Computed values

r2SCAN+rVV10 run on Co(0001) surface with a full monolayer of hydrogen adsorbed at fcc sites, reaction MoCl5 → MoCl4* + Cl*, 0.84 nm² cell (remark: the saddle may be that of another motion) finished: transition-state Bader charge of the reacting Mo atom = 1.85 e, transition-state Bader charge of the reacting Cl atom = -0.55 e
transition-state theory on r2SCAN+rVV10 run on bare Mo(110) surface, reaction MoF6 → MoF5* + F* at a full inhibitor layer of acetylacetone (enol) (bound by Hacac → C5H7O2* + ½ H2; 3.3 per nm²), 1.54 nm² cell, gas at 10 Pa (remark: not checked against measurements; each molecule is taken to wait as the bound ion; the adsorbed precursor is ionized, so this holds only at about one per cell; with estimated vibrations) finished: log10 of the forward prefactor in s⁻¹ at 400 °C, with the adsorbed state as the initial state = 12.3, log10 of the first-order rate constant for reaction of the adsorbed species, in s⁻¹, at 400 °C = 0.2
transition-state theory on ωB97M-V//r2SCAN+rVV10 run on a-HfO2 (6.7 OH/nm²), trichloro(cyclopentadienyl)hafnium adsorbed on a full inhibitor layer of acetylacetone (enol) (bound by Hacac + OH* → C5H7O2* + H2O; 3.3 per nm²), 1.19 nm² cell (remark: not checked against measurements; one patch of a glass that a learned potential made; with estimated vibrations) finished: base-10 logarithm of the rate constant for desorption of the intact molecule in s⁻¹ at 150 °C = 10.9, base-10 logarithm of the rate constant for desorption of the intact molecule in s⁻¹ at 250 °C = 12.3
rev-vdW-DF2//r2SCAN+rVV10 run on (0001) surface of β-Si3N4 bearing 6.0 chlorine atoms and 6.0 NH groups per square nanometer, (cyclopentadienyl)tris(dimethylamido)hafnium adsorbed, 1.50 nm² cell (remark: not checked against measurements) finished: molecular adsorption energy (negative if bound) = -0.54 eV
RPBE//r2SCAN+rVV10 run on bare Ru(0001) surface, inhibitor layer of benzenethiol (bound by PhSH → C6H5S* + ½ H2), 1.57 nm² cell (remark: r2SCAN+rVV10 missed its lab check on layers' densities and losses) finished: ΔE_rxn per added molecule, 0 → 0.6 nm⁻² = -1.99 eV
optB88-vdW//r2SCAN+rVV10 run on bare TiN(100) slab, reaction [C6H5N]H* + Y(MeCp)3 → [C6H5N]Y(MeCp)2* + MeCpH (Y(MeCp)3 = tris(methylcyclopentadienyl)yttrium) at a full inhibitor layer of aniline (bound by aniline → C6H6N* + ½ H2; 4.5 per nm²), less one molecule per cell,, 1.78 nm² cell (remark: not checked against measurements; from a constrained structure, not a true saddle) finished: energy of the transition state with respect to the separated reactants = 2.75 eV, activation energy from the adsorbed state = 3.78 eV
transition-state theory on optB88-vdW//r2SCAN+rVV10 run on Si(100)-(2×1), with one H on each dimer atom, reaction MoOCl4 → MoOCl3* + Cl* (opening one of the surface's Si-Si bonds), 1.18 nm² cell, gas at 10 Pa (remark: r2SCAN+rVV10 missed its lab check on sticking probabilities; a higher saddle may lie on the way; a spin crossing wasn't calculated; an electron probably moves on adsorption; an unconfirmed saddle; from a constrained structure, not a true saddle; its electronic state is in doubt; the path was followed in a higher electronic state) finished: log10 of the first-order rate constant for reaction of the adsorbed species, in s⁻¹, at 250 °C = 2.3
optB88-vdW//r2SCAN+rVV10 run on bare Pt(111) surface, MoCl5 adsorbed on a full inhibitor layer of pyridine (bound by pyridine → C5H4N* + ½ H2; 4.2 per nm²), 1.67 nm² cell (remark: not checked against measurements; the adsorbed precursor is ionized, so this holds only at about one per cell) finished: molecular adsorption energy (negative if bound) = -2.14 eV